Simulation summary

Within r²SCAN, Zn₂SrN₂ (P3̄m1, No. 164) is found to have a mean on site force constant (Sr) of 131 N/m, a mean on site force constant (Zn) of 129 N/m and a mean on site force constant (N) of 145 N/m.
Ba₂SrP₂O₈ (R3̄m, No. 166) was studied in r²SCAN, where its volume equals 14 Å³ per atom.
Within HSE06+SOC, Zn₂Sr₂As₃ (C2/m, No. 12) is found to have a undoped Seebeck coefficient with scattering by density of states (600 K) of -223 μV/K and a undoped Seebeck coefficient with scattering by density of states (900 K) of -43 μV/K.